| crystal | symmetry | theory | remark | energy of mixing from TaAlCo4 and TaAlCu4 in the F-43m structure [meV/atom] |
|---|---|---|---|---|
| TaAlCo2Cu2 | Imm2 | WC | doubtful: it includes the strain energy of another functional's geometry | -0.814 |